SrTl3 (111) [Pm-3m], 16.9 Å film by r²SCAN -> surface formation energy 0.43 J/m²
Ru2PtNiAl4 [P4mm] by GGA-PBEsol -> density of states within about 0.2 eV of the Fermi energy 0.414 states/eV per atom, G_H 96.71 GPa, VRH Young's modulus 250.2 GPa, C11 286.4 GPa, C12 171.5 GPa, C13 138.0 GPa
Ge2Sb4S3Te5 [Cm], bromine substituting for sulfur (Br_S) (site 1 of 3), 1 in 9 by optB88-vdW -> calculated electronic gap between occupied and empty levels 0.000 eV
Al6Ge5 [R-3c], cadmium substituting for germanium (Cd_Ge) (6-fold site), 1 in 20 by HSE06 -> calculated electronic gap between occupied and empty levels 0.081 eV
Y2CN2O2 (11-20) [P-3m1], 7.4 Å film by HSE12 -> ionization potential (IP) 5.62 eV
YAgTeS [Cmm2] by GGA-PBEsol -> maximum zone-centre vibrational frequency of the computational cell 300.3 cm^-1, mixing enthalpy with respect to P-421m YAgS2 and P-421m YAgTe2 28.41 meV/atom
Ni3Cu [C2/m], iron substituting for nickel (Fe_Ni) (next to 4 Cu and 8 Ni), 1 in 27 by r²SCAN (remark: doubtful: it includes the strain energy of another functional's geometry) -> substitution energy -0.29 eV
CuGePS [R3m] by r²SCAN -> volume per atom 18.7 Å^3/atom
MnNiFe6Co6 [Amm2] by MACE-MPA-0 (machine-learned potential) -> bulk modulus 184 GPa
ZrNiAuAl (10-10) [P-3m1], 7.4 Å film by HISS+SOC (remark: doubtful: it includes the strain energy of another functional's geometry) -> surface formation energy 2.29 J/m²
WReS2Se2 [Cm] by rev-vdW-DF2 -> spectral reflectance at 589 nm 36.51 %, refractive index at 589 nm 3.819, extinction coefficient κ (λ = 589 nm) 0.917, refractive index at 193 nm 1.786, extinction coefficient κ (λ = 193 nm) 2.373
Zr5In [P-62m], cadmium substituting for indium (Cd_In), 1 in 6 by r²SCAN -> density of states within about 0.4 eV of the Fermi energy 0.903 states/eV per atom
TiNiCuZn [F-43m], platinum substituting for copper (Pt_Cu), 1 in 8 by GGA-PBEsol -> density of states within about 0.4 eV of the Fermi energy 0.660 states/eV per atom
Hf2B3 (100) [Cmcm], 3.4 Å film by r²SCAN -> density of states within about 0.2 eV of the Fermi energy 0.426 states/eV per atom
InGa4PAs4 (010) [Imm2], 4.0 Å film by r²SCAN -> mean nearest-neighbor separation 2.386 Å, separation of the film's two opposite outermost atomic planes 4.991 Å, closest atom–atom distance 2.271 Å
YCr2O6 (10-11) [P-31m], 12.7 Å film by HSE12s -> electron affinity χ 5.10 eV
Ba2LaTaO6 [R-3], Sb substituting for Ta, 1 in 4 by SevenNet-l3i5 (machine-learned potential) -> substitution energy 4.69 eV
Ce2O2S (11-20) [P-3m1], 7.8 Å film by HSE06 (remark: doubtful) -> electron affinity χ 1.65 eV
NaScTi2O6 [R3] by DSH -> calculated band gap 5.83 eV
YWO4 (010) [Cmmm], 6.9 Å film by LDA (remark: doubtful: it includes the strain energy of another functional's geometry) -> surface formation energy 0.83 J/m²
InGa2Te3, sheet by r2SCAN-L -> ionization potential (IP) 5.14 eV
TiTaMoAl [P4mm] by GAM -> density of states within about 0.2 eV of the Fermi energy 0.542 states/eV per atom, mean Fermi speed 2.975 10⁵ m/s
Sr4RuFeO8 [Cmmm], neutral native strontium interstitial (Sr_i), 28-atom cell by r²SCAN -> max. displacement of host atoms 0.502 Å
Y4SnSbSe2 [P2/m] by r²SCAN -> unit-cell parameter a 7.342 Å, cell length b 4.258 Å, lattice parameter c 7.379 Å, ρ_calc 5.758 g/cc, mean nearest-neighbor separation 2.990 Å, conventional unit-cell parameter β 109.5 °